Computed values

Crystal & Symmetry & Functional & Reflectivity (450 nm) [%] & Reflectivity (550 nm) [%] & Reflectivity (633 nm) [%] & Reflectivity (650 nm) [%] \\
\hline
AlGaMg$_4$ & Amm2 & r2SCAN meta-GGA & 86 & 85 & 85 & 85 \\
Hf4GaSiC2 & P-6m2 & r2SCAN meta-GGA & 44 & 48 & 53 & 53 \\
Zn$_2$Cu$_5$Ni & P4/mmm & r2SCAN meta-GGA & 60 & 69 & 75 & 76 \\
Y$_3$N$_2$S & P$\bar{3}$m1 & r2SCAN meta-GGA & 12 & 9 & 21 & 26 \\
Ga$_4$Zn$_2$Mg$_3$ & C2/m & r2SCAN meta-GGA & 75 & 74 & 71 & 70 \\
BiSnPd$_2$ & Pbcm & r2SCAN meta-GGA & 59 & 68 & 76 & 76 \\
Sc3Ru2Si4 & C2/m & r2SCAN meta-GGA & 47 & 48 & 48 & 48 \\
ZnNi$_4$Y & Cmmm & r2SCAN meta-GGA & 57 & 63 & 63 & 63 \\
Y6Bi2As3Te & C2/m & r2SCAN+rVV10 & 37 & 34 & 35 & 35 \\
RuCoP & F$\bar{4}$3m & r2SCAN meta-GGA & 43 & 56 & 55 & 57 \\
La3Ni2Sn2 & Immm & r2SCAN meta-GGA & 43 & 47 & 46 & 47 \\
Ti2VAuN & P4/mmm & r2SCAN meta-GGA & 55 & 57 & 53 & 53 \\
Co$_3$Mo$_4$ & P6/mmm & r2SCAN meta-GGA & 59 & 63 & 67 & 67 \\
NiMg$_5$ & C2/m & r2SCAN meta-GGA & 78 & 77 & 74 & 73 \\
Sn$_2$Ag$_2$Sr & C2/m & r2SCAN meta-GGA & 51 & 44 & 40 & 38 \\
Al$_9$Ru$_2$Ba & P6/mmm & r2SCAN meta-GGA & 53 & 51 & 48 & 47 \\
SnIn$_5$Mg$_8$ & I$\bar{4}$ & r2SCAN meta-GGA & 82 & 81 & 82 & 82 \\
SnIr$_5$Ca$_2$Si$_2$ & P4/mbm & r2SCAN meta-GGA & 45 & 59 & 59 & 59 \\
Bi$_2$ZnMg$_2$ & Ibam & r2SCAN+rVV10 & 64 & 55 & 52 & 52 \\
Ga$_3$Ge & P4/mmm & r2SCAN meta-GGA & 91 & 88 & 89 & 90 \\
BiSn4Se5 & I4 & r2SCAN+rVV10 & 63 & 62 & 60 & 59 \\
InZn$_3$Au$_4$Y$_2$ & P$\bar{4}$m2 & r2SCAN meta-GGA & 42 & 60 & 75 & 76 \\
BiSnIn$_2$ & P4mm & r2SCAN+rVV10 & 86 & 84 & 82 & 83 \\
NbCu$_2$Ge & P4/mmm & r2SCAN meta-GGA & 46 & 45 & 46 & 46 \\